{"formula": "amorphous indium-gallium oxide (2:1 In:Ga)", "case": "In atom (bonded to 6 O; to 7 O without the defect; 2.64 Å from the defect) at an O vacancy holding one H (charge +1; as H on metal; the missing O was bonded to 4 In; nearest metals In at 2.0 Å, In at 2.2 Å, In at 2.3 Å, In at 2.6 Å and In at 3.6 Å)", "xc": "HSE06 on r²SCAN geometries", "remark": "such values missed their lab check, which had only other elements; a learned potential made the glass", "QCC C_Q for In-115 [MHz]": -251}
{"formula": "amorphous In2O3", "case": "In atom (bonded to 5 O; 3.43 Å from the defect) at an O vacancy (charge 0; the missing O was bonded to 4 In; nearest metals In at 2.0 Å, In at 2.2 Å, In at 2.5 Å, In at 2.5 Å and In at 3.4 Å)", "xc": "r2SCAN", "remark": "such values missed their lab check, which had only other elements; a learned potential made the glass; it may ionize in a larger cell", "QCC C_Q for In-115 [MHz]": 262, "EFG tensor asymmetry": 0.12}
{"formula": "amorphous indium-zinc oxide (5:1 In:Zn)", "case": "In atom (bonded to 5 O at 2.07 to 2.30 Å), defect-free quenched configuration #7", "xc": "r²SCAN with semicore states", "remark": "such values missed their lab check, which had only other elements; a learned potential made the glass", "QCC C_Q for In-115 [MHz]": -287}
{"formula": "amorphous indium-gallium oxide (1:1 In:Ga)", "case": "In atom (bonded to 5 O; to 6 O without the defect; 1.89 Å from the defect) at an O vacancy (charge 0; the missing O was bonded to 2 In and 2 Ga; nearest metals Ga at 1.3 Å, In at 1.9 Å, In at 2.2 Å, Ga at 2.6 Å and Ga at 3.6 Å)", "xc": "LAK on r²SCAN geometries", "remark": "such values missed their lab check, which had only other elements; a learned potential made the glass", "QCC C_Q for In-115 [MHz]": 223}
{"formula": "amorphous indium-zinc oxide (2:1 In:Zn)", "case": "In atom (bonded to 6 O at 2.12 to 2.28 Å), defect-free quenched configuration #7", "xc": "LAK on r²SCAN geometries", "remark": "such values missed their lab check, which had only other elements; a learned potential made the glass", "QCC C_Q for In-115 [MHz]": -166}
{"formula": "amorphous In-Ga-Zn oxide (In:Ga:Zn = 3:2:1)", "case": "In atom (bonded to 5 O; to 6 O without the defect; 2.74 Å from the defect) at an O vacancy (charge 0; the missing O was bonded to 2 In, 1 Ga and 1 Zn; nearest metals Zn at 1.5 Å, Ga at 1.7 Å, In at 2.2 Å, In at 2.7 Å and In at 3.2 Å)", "xc": "LAK on r²SCAN geometries", "remark": "such values missed their lab check, which had only other elements; a learned potential made the glass; the sign means little, as η is near 1", "QCC C_Q for In-115 [MHz]": 188}
{"formula": "amorphous mixed oxide of indium, gallium and zinc in the atomic proportions 1:3:6", "case": "In atom (bonded to 6 O; 3.80 Å from the defect) at an O vacancy (charge 0; the missing O was bonded to 2 Ga and 1 Zn; nearest metals Ga at 1.0 Å, Ga at 2.0 Å, Zn at 2.4 Å, Zn at 3.1 Å and Zn at 3.6 Å)", "xc": "r2SCAN", "remark": "such values missed their lab check, which had only other elements; a learned potential made the glass", "QCC C_Q for In-115 [MHz]": 221, "EFG tensor asymmetry": 0.54}
{"formula": "amorphous mixed oxide of indium, gallium and zinc in the atomic proportions 3:1:1", "case": "In atom (bonded to 6 O; 3.59 Å from the defect) at an O vacancy (charge 0; the missing O was bonded to 2 In, 1 Ga and 1 Zn; nearest metals Ga at 1.4 Å, In at 2.0 Å, In at 2.2 Å, Zn at 2.6 Å and Ga at 3.2 Å)", "xc": "HSE06 on r²SCAN geometries", "remark": "such values missed their lab check, which had only other elements; a learned potential made the glass; it may ionize in a larger cell", "QCC C_Q for In-115 [MHz]": 284}
{"formula": "amorphous In-Ga-Zn oxide (In:Ga:Zn = 2:3:1)", "case": "In atom (bonded to 4 O and 1 H; to 5 O without the defect; 1.96 Å from the defect) at interstitial H (charge -1; as H on metal; nearest metals Ga at 1.6 Å, In at 2.0 Å, Zn at 3.0 Å, Ga at 3.1 Å and In at 3.5 Å)", "xc": "r2SCAN", "remark": "such values missed their lab check, which had only other elements; a learned potential made the glass; usually not the lowest form at this charge; includes a lasting rearrangement of the glass", "QCC C_Q for In-115 [MHz]": 253, "EFG tensor asymmetry": 0.51}
{"formula": "amorphous mixed oxide of indium, gallium and zinc in the atomic proportions 5:1:6", "case": "In atom (bonded to 6 O; 3.83 Å from the defect) at interstitial H (charge -1; as H on metal; nearest metals Zn at 1.7 Å, In at 1.9 Å, Zn at 2.2 Å, Zn at 3.3 Å and In at 3.5 Å)", "xc": "HSE06 on r²SCAN geometries", "remark": "such values missed their lab check, which had only other elements; a learned potential made the glass; usually not the lowest form at this charge", "QCC C_Q for In-115 [MHz]": -215}
{"formula": "amorphous indium-gallium oxide (3:1 In:Ga)", "case": "In atom (bonded to 6 O at 2.12 to 2.52 Å), defect-free quenched configuration #8", "xc": "r²SCAN with semicore states", "remark": "such values missed their lab check, which had only other elements; a learned potential made the glass", "QCC C_Q for In-115 [MHz]": 288}
{"formula": "amorphous mixed oxide of indium, gallium and zinc in the atomic proportions 2:1:1", "case": "In atom (bonded to 6 O; 2.45 Å from the defect) at interstitial H (charge +1; as a hydroxyl; nearest metals In at 2.5 Å, In at 2.5 Å, Ga at 2.5 Å, Ga at 2.5 Å and In at 2.9 Å)", "xc": "r2SCAN", "remark": "such values missed their lab check, which had only other elements; a learned potential made the glass", "QCC C_Q for In-115 [MHz]": -119, "EFG tensor asymmetry": 0.88}
{"formula": "amorphous indium-zinc oxide (1:3 In:Zn)", "case": "In atom (bonded to 4 O; 3.95 Å from the defect) at interstitial H (charge -1; as H on metal; nearest metals Zn at 1.6 Å, Zn at 1.9 Å, In at 2.2 Å, Zn at 3.0 Å and Zn at 3.1 Å)", "xc": "HSE06 on r²SCAN geometries", "remark": "such values missed their lab check, which had only other elements; a learned potential made the glass; usually not the lowest form at this charge; the sign means little, as η is near 1", "QCC C_Q for In-115 [MHz]": 200}
{"formula": "amorphous mixed oxide of indium, gallium and zinc in the atomic proportions 5:1:3", "case": "In atom (bonded to 5 O; to 7 O without the defect; 3.69 Å from the defect) at interstitial H (charge -1; as a hydroxyl; nearest metals Ga at 2.3 Å, Zn at 2.4 Å, In at 2.7 Å, Zn at 2.8 Å and In at 2.9 Å)", "xc": "r2SCAN", "remark": "such values missed their lab check, which had only other elements; a learned potential made the glass; it may ionize in a larger cell; metals trap two of the electrons, and in HSE06 such forms are almost never as stable as charge +1; includes a lasting rearrangement of the glass", "QCC C_Q for In-115 [MHz]": -198, "EFG tensor asymmetry": 0.43}
{"formula": "amorphous In-Ga-Zn oxide (In:Ga:Zn = 1:1:4)", "case": "In atom (with a share of the trapped electrons; neighbours O at 2.15, 2.23, 2.29 and 2.31 Å; nearest metal Zn at 2.72 Å; 1.51 Å from the defect) at an O vacancy (charge 0; the missing O was bonded to 2 In and 2 Zn; nearest metals In at 1.5 Å, Zn at 1.8 Å, Zn at 2.2 Å, Ga at 3.0 Å and In at 3.1 Å)", "xc": "HSE06 on r²SCAN geometries", "remark": "such values missed their lab check, which had only other elements; a learned potential made the glass", "QCC C_Q for In-115 [MHz]": -261, "EFG tensor asymmetry": 0.57}
{"formula": "amorphous mixed oxide of indium, gallium and zinc in the atomic proportions 2:1:3", "case": "In atom (bonded to 5 O at 2.03 to 2.57 Å), defect-free quenched configuration #6", "xc": "LAK on r²SCAN geometries", "remark": "such values missed their lab check, which had only other elements; a learned potential made the glass", "QCC C_Q for In-115 [MHz]": -275}